Calculated properties

We ran r²SCAN+rVV10 on hexagonal Ti(0001) on an orthorhombic SrCaGe(101) substrate, coincidence cell 2 and found that its smallest cross-interface atomic separation is 2.65 Å and its interface dipole Δ is 2.30 eV.
We ran r²SCAN+rVV10 with HSE06 band edges on P63/mmc Mg(0001) on Pnnm RuAs2(001) (remark: this method failed a lab check: a barrier's change between two metals on one substrate) and found that its E_c − E_F at the interface is 0.641 eV and its E_F − E_v at the interface is 0.357 eV.
We ran r²SCAN+rVV10 with HSE06 band edges on the orthorhombic TaVO5(100)/α-CaF2(111) heterointerface and found that its hole barrier from TaVO5 into CaF2 is 1.12 eV and its electron barrier from CaF2 into TaVO5 is -4.88 eV.
We ran r²SCAN+rVV10 with HSE06 band edges on P63/mcm Ta5N6(0001) on F-43m GaSb(111)B, fit 2 (remark: this method failed a lab check: a barrier's change between two metals on one substrate) and found that its E_c − E_F at the interface is 0.347 eV and its E_F − E_v at the interface is 0.267 eV.